DFT results

Ru(0001) fully covered with fcc-site H, surface Ru atom (bonded to 3 H and 9 Ru, and to Br of the adsorbate; 0.1 Å above the adsorbate-free surface's top heavy atom) beside reacted Br2 (split into 2 × Br (on Ru)), adsorbed at a surface density of 0.99 × 10¹⁴ per cm²
functional: r2SCAN ΔSCF on r2SCAN+rVV10 geometries
remark: other products may be lower
Ru 3d5/2 binding energy (referenced to the Fermi level, calibrated to one measured line): 279.95 eV
Ru 3d5/2 BE shift from the substrate signal: -0.05 eV
initial-state term of ΔEB(Ru 3d5/2) relative to the substrate line: 0.01 eV
core-hole screening contribution to the Ru 3d5/2 BE shift relative to the substrate signal: -0.06 eV